Calculated properties

Compound, System, Theory, Remark, Distance between the germanium solute and its closest ruthenium neighbor [Å], Distance between the germanium solute and its closest tantalum neighbor [Å], q_Bader of the Ge solute [e], Voronoi cell volume of the Ge solute [Å^3]
Ge at the coincidence interface of Ru(0001) with bcc Ta(110), "most stable site, one solute atom per 0.76 nm², matched at 6:5 surface cells, rotated by 19.5°, Ta strained by 0.2% and -1.8%", r²SCAN, "an idealized interface, with no sites tried inside the Ta", 2.53, 2.69, -0.12, 14.4